Within HSE06 hybrid DFT, an Al dopant on a Si site (AlSi) (site 1 of 2) in hexagonal HfSiC2 in P6_3mc (x_Al = 8.33%) (remark: doubtful: differences from other cells or methods may come from unequal k-meshes, smearings or other settings) is found to have a calculated largest E_g near the Fermi energy of 1.110 eV. Within rev-vdW-DF2, the neutral Te vacancy (VTe) in hexagonal TaW3Se6Te2 in P-6m2 (vs. pure elements, 36 atoms/cell) (remark: doubtful: it includes the strain energy of another functional's geometry) is found to have a defect formation energy of 2.32 eV. Within HSEsol+SOC, the (11-20) surface of CsPtF6 in R-3m (4.0 Å film) is found to have a workfunction of 8.31 eV. Within MACE-MPA-0 (machine-learned potential), cubic V12Ir3Rh in Fm-3 is found to have an E_f of -0.44 eV atom⁻¹. The (100) surface of FePd2Cu in I4/mmm (3.9 Å film) was studied in r2SCAN meta-GGA, where its surface energy σ equals 1.84 J m⁻². The neutral Sn vacancy (VSn) (next to 4 C) in monoclinic Sn3Si3C4Ge2 in Cm (vs. pure elements, 36 atoms/cell) was studied in PET-MAD-S 1.6 (machine-learned potential), where its defect formation energy equals 2.49 eV. Within HSE06 hybrid DFT, a Cu dopant on a Ru site (CuRu) (8-fold site) in rhombohedral Ru2RhCoAl4 in R3m (1 in every 8 substituted) (remark: doubtful) is found to have a cell spin magnetic moment of 1.998 Bohr magnetons. A film, in (10-11) orientation, of VB2 (thickness of about 8 Å, with substitution of the outermost V by Hf) was studied in HSE06 hybrid DFT, where its calculated energy gap equals 0.00 eV. A La dopant on a Ra site (LaRa) in NaCl-type RaO (1 in every 16 substituted) was studied in MS-B86bl (remark: doubtful: it includes the strain energy of another functional's geometry), where its substitutional energy equals -0.90 eV. Within HSE06 hybrid DFT, the (001) surface of RbBeI3 in C2/m (18.0 Å film) is found to have a surface energy σ of 0.03 J m⁻². The neutral O vacancy (VO) (site 2 of 5) in monoclinic TaTi5O12 in C2/m (simulation box of 36 atoms) was studied in r2SCAN meta-GGA, where its average displacement of first-nearest-neighbor atoms away from the defect site equals 0.304 angstrom and its largest atomic shift in the host crystal equals 0.317 angstrom. Within r2SCAN meta-GGA, Ge substituting for O (site 1 of 4) in CaGa4O7 in C2/c (1 in 14) is found to have a substitutional energy of 7.12 eV. Within r2SCAN meta-GGA, an isolated sheet of monoclinic VSCl in C2/m (2L) is found to have an ionization energy of 5.81 eV. Se substituting for P in Sc2HfP2 in P4/mbm (1 in 16) was studied in GGA-PBEsol, where its substitutional energy equals 0.22 eV. Within r2SCAN meta-GGA, monoclinic LiCa2RuO6 in P2_1/c is found to have a DOS within ~0.4 eV of E_F of 0.336 states/eV per atom, an electron spin polarization in an energy window around E_F of 82.03 % and a max. atomic spin moment m_s of 0.630 Bohr magnetons. A (010) slab of delta-PtBi2 (thickness t = 10.2 Å) was studied in r2SCAN meta-GGA, where its DOS within ~0.2 eV of E_F equals 0.466 states/eV per atom.